LDA (VWN) gives Zr₂Ru in I4/mmm, no. 139 a DOS within ~0.2 eV of EF of 0.988 states/eV per atom and a Fermi velocity averaged over the Fermi surface of 3.274 10⁵ m/s.
DFT-LDA predicts that NbPt in Amm2 has a DOS within ~0.2 eV of EF of 0.987 states/eV per atom.
HSE06 hybrid DFT predicts that TiIrRhPt in Pmmm, no. 47 has an average volume per atom of 14.2 A^3/atom.
SCAN+rVV10 predicts that K₂HfTaO₆ in Fm3̄m, no. 225 has a DOS within ~0.2 eV of EF of 0.501 states/eV per atom.
HSE06 hybrid DFT gives AlGa3SiO8 in Cm (remark: doubtful: it includes the strain energy of another functional's geometry) an enthalpy of mixing ΔH_mix from the C2/m end members Al₄SiO₈ and Ga₄SiO₈ of -2.051 meV atom⁻¹.
r2SCAN meta-GGA gives Ti₃Ir₂NiAl₃ in P6̄2m, no. 189 a DOS within ~0.2 eV of EF of 0.238 states/eV per atom.
MACE-MPA-0 (machine-learned potential) gives TiHf₄AlC₂ in P6̄m2, no. 187 a Hill shear modulus of 76.27 GPa, a modulus of elasticity (Hill average) of 194.3 GPa, a C11 of 267.0 GPa, a C12 of 88.41 GPa, a C13 of 79.99 GPa and a C33 of 258.2 GPa.
r2SCAN meta-GGA gives A15 Ti₃Pt (pressurized to 4.5 GPa) a DOS within ~0.2 eV of EF of 1.148 states/eV per atom.